Simulation summary

## In8PAs5Sb2 (R3m, rhombohedral)
PBEsol results
remark: without LO-TO splitting
highest-frequency Γ mode without LO–TO splitting: 300 cm^-1

## CdZn4Se3Te2 (Imm2, orthorhombic)
r2SCAN results
unit cell dimension a: 4.185 angstrom
b lattice parameter: 4.206 angstrom
unit-cell edge length c: 29.73 angstrom
mass per unit volume: 5.496 g/cm3
mean nearest-neighbour distance: 2.531 angstrom

## 3R-niobium diselenide, -1.5% uniaxial strain along [11-20]
HSE12s results
calculated energy band gap: 0.00 eV
experiment: unstrained NbSe2 (P63/mmc): band gap 0 eV (a metal, no gap)

## Na2AsInTe4 (P2/m, monoclinic)
PBEsol results
ΔE_f: -0.43 eV atom⁻¹